DFT results

Calculations on YSi3 (I4/mmm) with r2SCAN+rVV10 yield a ratio of the two largest principal plasma energies (smaller/larger) of 1, a total solar absorptance of a smooth, flat surface of 34 %, a T_vis (daylight, 10 nm thick film) of 14 %, a localised surface plasmon Q factor (−ε_1/ε_2) for 633 nm light of 0.10, a R(633 nm) of 63 % and a variation of reflectance R with polarisation at 633 nm of 8 points.
With r2SCAN, we obtain for NiCuAl (P4mm) a ratio of the two largest principal plasma energies (smaller/larger) of 1, a total solar absorptance of a smooth, flat surface of 33 %, a T_vis (daylight, 200 nm thick film) of 0.00 %, a localised surface plasmon Q factor (−ε_1/ε_2) for 555 nm light of 0.51, a R(555 nm) of 55 % and a variation of reflectance R with polarisation at 555 nm of 2 points.
Calculations on Nd2ZnSi3 (Imm2) with r2SCAN yield a ratio of the two largest principal plasma energies (smaller/larger) of 0.87, a total solar absorptance of a smooth, flat surface of 44 %, a T_vis (daylight, 10 nm thick film) of 24 %, a localised surface plasmon Q factor (−ε_1/ε_2) for 300 nm light of 0.00, a R(300 nm) of 44 % and a variation of reflectance R with polarisation at 300 nm of 12 points.
Calculations on BaPd2Sn (Pmmn) with r2SCAN yield a ratio of the two largest principal plasma energies (smaller/larger) of 0.86, a total solar absorptance of a smooth, flat surface of 43 %, a T_vis (daylight, 200 nm thick film) of 0.00 %, a localised surface plasmon Q factor (−ε_1/ε_2) for 555 nm light of 0.34, a R(555 nm) of 54 % and a variation of reflectance R with polarisation at 555 nm of 13 points.
Calculations on Sr3Rh2O7 (I4/mmm) with r2SCAN yield a ratio of the two largest principal plasma energies (smaller/larger) of 1, a total solar absorptance of a smooth, flat surface of 68 %, a T_vis (daylight, 10 nm thick film) of 60 %, a localised surface plasmon Q factor (−ε_1/ε_2) for 633 nm light of 0.00, a R(633 nm) of 25 % and a variation of reflectance R with polarisation at 633 nm of 4 points.
Calculations on Zr5Zn4 (P63/mcm) with r2SCAN yield a ratio of the two largest principal plasma energies (smaller/larger) of 0.80, a total solar absorptance of a smooth, flat surface of 42 %, a T_vis (daylight, 200 nm thick film) of 0.00 %, a localised surface plasmon Q factor (−ε_1/ε_2) for 555 nm light of 0.09, a R(555 nm) of 50 % and a variation of reflectance R with polarisation at 555 nm of 2 points.
With r2SCAN, we obtain for La2O (P4/mmm) a ratio of the two largest principal plasma energies (smaller/larger) of 0.97, a total solar absorptance of a smooth, flat surface of 27 %, a T_vis (daylight, 10 nm thick film) of 33 %, a localised surface plasmon Q factor (−ε_1/ε_2) for 633 nm light of 1.11, a R(633 nm) of 73 % and a variation of reflectance R with polarisation at 633 nm of 4 points.
With r2SCAN, we obtain for B33 ZrNi (Cmcm) a ratio of the two largest principal plasma energies (smaller/larger) of 0.83, a total solar absorptance of a smooth, flat surface of 41 %, a T_vis (daylight, 10 nm thick film) of 22 %, a localised surface plasmon Q factor (−ε_1/ε_2) for 633 nm light of 0.00, a R(633 nm) of 55 % and a variation of reflectance R with polarisation at 633 nm of 11 points.
Calculations on KIn2Sb2 (P63/mmc) with r2SCAN+rVV10 yield a ratio of the two largest principal plasma energies (smaller/larger) of 1, a total solar absorptance of a smooth, flat surface of 68 %, a T_vis (daylight, 200 nm thick film) of 4 %, a localised surface plasmon Q factor (−ε_1/ε_2) for 555 nm light of 0.00, a R(555 nm) of 31 % and a variation of reflectance R with polarisation at 555 nm of 2 points.
Calculations on U2Co3Si (P63/mmc) with r2SCAN yield a ratio of the two largest principal plasma energies (smaller/larger) of 0.57, a total solar absorptance of a smooth, flat surface of 38 %, a T_vis (daylight, 10 nm thick film) of 13 %, a localised surface plasmon Q factor (−ε_1/ε_2) for 633 nm light of 0.00, a R(633 nm) of 63 % and a variation of reflectance R with polarisation at 633 nm of 4 points.
With r2SCAN, we obtain for rock-salt YSb (Fm-3m) a ratio of the two largest principal plasma energies (smaller/larger) of 1, a total solar absorptance of a smooth, flat surface of 60 %, a T_vis (daylight, 10 nm thick film) of 35 %, a localised surface plasmon Q factor (−ε_1/ε_2) for 633 nm light of 0.00, a R(633 nm) of 40 % and a variation of reflectance R with polarisation at 633 nm of 0 points.
Calculations on CaBi2 (Cmcm) with r2SCAN+rVV10 yield a ratio of the two largest principal plasma energies (smaller/larger) of 0.95, a total solar absorptance of a smooth, flat surface of 35 %, a T_vis (daylight, 10 nm thick film) of 26 %, a localised surface plasmon Q factor (−ε_1/ε_2) for 1064 nm light of 0.46, a R(1064 nm) of 74 % and a variation of reflectance R with polarisation at 1064 nm of 19 points.
Calculations on Sc5Co2In4 (Pbam) with r2SCAN yield a ratio of the two largest principal plasma energies (smaller/larger) of 0.67, a total solar absorptance of a smooth, flat surface of 46 %, a T_vis (daylight, 10 nm thick film) of 25 %, a localised surface plasmon Q factor (−ε_1/ε_2) for 633 nm light of 0.00, a R(633 nm) of 52 % and a variation of reflectance R with polarisation at 633 nm of 3 points.
With r2SCAN, we obtain for Ti3MoAl2 (P-3m1) a ratio of the two largest principal plasma energies (smaller/larger) of 1, a total solar absorptance of a smooth, flat surface of 43 %, a T_vis (daylight, 200 nm thick film) of 0.00 %, a localised surface plasmon Q factor (−ε_1/ε_2) for 555 nm light of 0.00, a R(555 nm) of 58 % and a variation of reflectance R with polarisation at 555 nm of 0 points.
Calculations on LaCr2Si2C (P4/mmm) with r2SCAN yield a ratio of the two largest principal plasma energies (smaller/larger) of 1, a total solar absorptance of a smooth, flat surface of 48 %, a T_vis (daylight, 10 nm thick film) of 25 %, a localised surface plasmon Q factor (−ε_1/ε_2) for 633 nm light of 0.00, a R(633 nm) of 47 % and a variation of reflectance R with polarisation at 633 nm of 5 points.
With r2SCAN, we obtain for Co2Si3 (P-4c2) a ratio of the two largest principal plasma energies (smaller/larger) of 1, a total solar absorptance of a smooth, flat surface of 50 %, a T_vis (daylight, 10 nm thick film) of 28 %, a localised surface plasmon Q factor (−ε_1/ε_2) for 633 nm light of 0.00, a R(633 nm) of 47 % and a variation of reflectance R with polarisation at 633 nm of 1 points.
Calculations on CaMg4Zn (Pmma) with r2SCAN yield a ratio of the two largest principal plasma energies (smaller/larger) of 0.90, a total solar absorptance of a smooth, flat surface of 23 %, a T_vis (daylight, 10 nm thick film) of 23 %, a localised surface plasmon Q factor (−ε_1/ε_2) for 300 nm light of 1.79, a R(300 nm) of 70 % and a variation of reflectance R with polarisation at 300 nm of 5 points.
Calculations on Zr4SiC3 (Cmcm) with r2SCAN yield a ratio of the two largest principal plasma energies (smaller/larger) of 1, a total solar absorptance of a smooth, flat surface of 51 %, a T_vis (daylight, 200 nm thick film) of 0.00 %, a localised surface plasmon Q factor (−ε_1/ε_2) for 555 nm light of 0.00, a R(555 nm) of 50 % and a variation of reflectance R with polarisation at 555 nm of 9 points.
With r2SCAN, we obtain for SrMgCu10 (Pmmm) a ratio of the two largest principal plasma energies (smaller/larger) of 0.78, a total solar absorptance of a smooth, flat surface of 27 %, a T_vis (daylight, 200 nm thick film) of 0.00 %, a localised surface plasmon Q factor (−ε_1/ε_2) for 555 nm light of 0.87, a R(555 nm) of 65 % and a variation of reflectance R with polarisation at 555 nm of 2 points.
With r2SCAN+rVV10, we obtain for ScTi2Co3 (P4/mmm) a ratio of the two largest principal plasma energies (smaller/larger) of 1, a total solar absorptance of a smooth, flat surface of 49 %, a T_vis (daylight, 10 nm thick film) of 19 %, a localised surface plasmon Q factor (−ε_1/ε_2) for 633 nm light of 0.00, a R(633 nm) of 48 % and a variation of reflectance R with polarisation at 633 nm of 0 points.
Calculations on RbRhBi3 (I4mm) with r2SCAN+rVV10 yield a ratio of the two largest principal plasma energies (smaller/larger) of 1, a total solar absorptance of a smooth, flat surface of 46 %, a T_vis (daylight, 10 nm thick film) of 26 %, a localised surface plasmon Q factor (−ε_1/ε_2) for 633 nm light of 0.00, a R(633 nm) of 53 % and a variation of reflectance R with polarisation at 633 nm of 6 points.
Calculations on Tb3Pt4Ga7 (C2/m) with r2SCAN yield a ratio of the two largest principal plasma energies (smaller/larger) of 0.66, a total solar absorptance of a smooth, flat surface of 36 %, a T_vis (daylight, 10 nm thick film) of 23 %, a localised surface plasmon Q factor (−ε_1/ε_2) for 633 nm light of 0.34, a R(633 nm) of 62 % and a variation of reflectance R with polarisation at 633 nm of 3 points.
Calculations on Hf2CoIn (Fm-3m) with r2SCAN (remark: only rough, in a semimetal) yield a ratio of the two largest principal plasma energies (smaller/larger) of 1.
With r2SCAN, we obtain for Ho3Pt4Al7 (C2/m) a ratio of the two largest principal plasma energies (smaller/larger) of 0.65, a total solar absorptance of a smooth, flat surface of 37 %, a T_vis (daylight, 10 nm thick film) of 26 %, a localised surface plasmon Q factor (−ε_1/ε_2) for 633 nm light of 0.38, a R(633 nm) of 62 % and a variation of reflectance R with polarisation at 633 nm of 2 points.